Computed values

DD-RSH-CAM gives In substituting for Ga in GaAl3As3Sb (space group Amm2) (12.5% In) a computed widest gap near the Fermi level of 1.024 eV and a computed gap between filled and empty levels of 1.024 eV. r2SCAN meta-GGA predicts that AlB2-type MgB2 (space group P6/mmm) has a density of states within about 0.2 eV of the Fermi level of 0.218 states/eV per atom and a mean Fermi velocity of 8.712 10⁵ m/s. r2SCAN meta-GGA predicts that Pt₄Pd₄Bi (space group I4/mmm, no. 139) has a lattice constant a of 8.519 Å, a lattice constant c of 3.966 Å, a density of 16.33 g/cm³, a mean distance to the nearest neighbour of 2.778 Å and a shortest distance between two atoms of 2.764 Å. HISS predicts that the (110) surface of SrCaMgAsSb (space group Cmc21) (8.7 Å film) has a computed smallest direct gap of 1.391 eV. BEEF-vdW gives Zn₈Se₃Te₅ (space group Cm, no. 8) (remark: doubtful: it includes the strain energy of another functional's geometry) an energy of formation of -0.53 eV per atom. mBEEF gives Sc_Zr in ZrNbV₄ (space group F4̄3m, no. 216) (site fraction 1/4) a substitution energy of 0.84 eV. HSE06 hybrid DFT predicts that Se_Bi (q = 0) in Cu₂BiInSe₄ (space group I4̄2m, no. 121) (relative to the pure elements, supercell of 32 atoms) (remark: doubtful: it includes the strain energy of another functional's geometry) has a defect formation energy of 2.10 eV. GLLB-SC gives MoSeTe (space group P63mc) a computed smallest direct gap of 1.533 eV. DFT (PBEsol) predicts that Ti₂Ru₄Ni₂AlSi₃ (space group I4mm, no. 107) has an energy of formation of -0.65 eV per atom. r2SCAN meta-GGA gives Ga_Pt (next to 2 Mo, 6 Ni and 4 Pt) in MoPt₆Ni₅ (space group Cmmm, no. 65) (site fraction 1/18) a density of states within about 0.4 eV of the Fermi level of 0.906 states/eV per atom, a spin polarisation near the Fermi level of -36.81 % and a largest spin moment on one atom of 0.880 μB. BEEF-vdW predicts that BaMgCuAs₂ (space group I4̄m2, no. 119) has a density of states within about 0.4 eV of the Fermi level of 0.484 states/eV per atom. PET-OMat-S (machine-learned potential) gives MgZnIn (space group P-6m2) a lowest optical phonon at the zone centre (negative if imaginary) of 66.42 cm⁻¹. AM05 predicts that a (110)-oriented surface of SrMoF₆ (space group I4/m, no. 87) (film thickness 13.0 Å) has a computed band gap of 0.00 eV. HSE06 hybrid DFT predicts that a (100)-oriented surface of PbTe₂ (space group I4/mcm, no. 140) (film thickness 13.8 Å) has an ionization potential of 5.01 eV. HSE06 hybrid DFT predicts that a (001)-oriented surface of Sc₂GeTe₄ (space group P1̄, no. 2) (film thickness 19.2 Å) has an electron affinity of 4.52 eV. BEEF-vdW predicts that a (101̄1)-oriented surface of Co₃Ga₂Al₂ (space group R3̄m, no. 166) (film thickness 10.2 Å) has a density of states within about 0.2 eV of the Fermi level of 0.601 states/eV per atom, a spin polarisation near the Fermi level of -6.16 % and a largest spin moment on one atom of 0.956 μB. MN15-L predicts that Cl_P (next to 4 Hf and 2 Sc) in Sc₃Hf₅P₈ (space group R3̄m, no. 166) (12.5% Cl doping) has a density of states within about 0.4 eV of the Fermi level of 0.288 states/eV per atom. r2SCAN+D3(BJ) gives P_S (site 3 of 4) in TaNb₂WS₈ (space group P6̄m2, no. 187) (site fraction 1/32) a lattice constant c of 24.49 Å. TM predicts that Rh₇Ge (space group Pmm2, no. 25) has a density of states within about 0.4 eV of the Fermi level of 1.300 states/eV per atom. HSE06 hybrid DFT gives P_S (site 2 of 3) in Pb₈S₇Se (space group Cmmm, no. 65) (site fraction 1/14) a substitution energy of 2.07 eV. SevenNet-0 (machine-learned potential) gives SiC (space group Cm, no. 8) an energy of formation of 0.41 eV per atom. Experiment gives SiC (phase not stated) a formation enthalpy of -15 kcal/mol, or -0.325 eV/atom (298 K). HSE06 hybrid DFT predicts that C_N (site 3 of 3) in Hf₅NbN₆ (space group P6̄m2, no. 187) (site fraction 1/24) has a substitution energy of 1.07 eV. HSE06 hybrid DFT gives Si_P in FePSe (space group P2₁/c, no. 14) (site fraction 1/12) a computed widest gap near the Fermi level of 0.423 eV and a computed gap between filled and empty levels of 0.000 eV. r2SCAN meta-GGA gives La₂ZnGa₃Al₄ (space group P4̄m2, no. 115) a lattice constant a of 4.361 Å and a lattice constant c of 10.67 Å. PET-MAD-S 1.6 (machine-learned potential) gives Ge_Si (next to 3 Co, 4 Hf, 1 Nb and 1 Si) in HfNbCoSi₂ (space group C2/m, no. 12) (site fraction 1/12) a substitution energy of 0.68 eV. r2SCAN meta-GGA gives Ca_Sr in Ba₃Sr₂Sb₃ (space group P6₃/mcm, no. 193) (site fraction 1/12) a density of states within about 0.4 eV of the Fermi level of 0.378 states/eV per atom. HISS gives a (112̄0)-oriented surface of MgLu₂TiO₆ (space group R3̄, no. 148) (film thickness 8.1 Å) a computed band gap of 5.77 eV. PET-OMat-S (machine-learned potential) gives Sr₂AuN (space group P2₁/m, no. 11) (remark: without LO-TO splitting) a top optical phonon of 378 cm⁻¹. HSE06 hybrid DFT gives Ta₃WCr₈ (space group P3m1, no. 156) a density of states within about 0.4 eV of the Fermi level of 0.648 states/eV per atom. PBEsol+DMFT gives the (10-10) surface of Sc3CoIn (space group P63/mmc) (5.9 Å film) a largest lasting moment of a d shell in the paramagnet of 0.067 μB, a largest instantaneous moment of a d shell of 1.373 μB and a mass enhancement of the quasiparticles of 1.015. r2SCAN+D3(BJ)-ATM gives a (100)-oriented surface of Sc₂Ag₃Ga₂ (space group Cmmm, no. 65) (film thickness 10.3 Å) (remark: doubtful: it includes the strain energy of another functional's geometry) a surface energy of 1.36 J/m². r2SCAN meta-GGA predicts that Ni_Si (4-fold site) in ScPt₂Si₂ (space group P4/nmm, no. 129) (site fraction 1/16) has a lattice constant a of 3.949 Å, a lattice constant c of 10.35 Å, a mean distance from the doped site to its 4 nearest neighbours of 2.487 Å and a change in volume per atom of -0.113 %.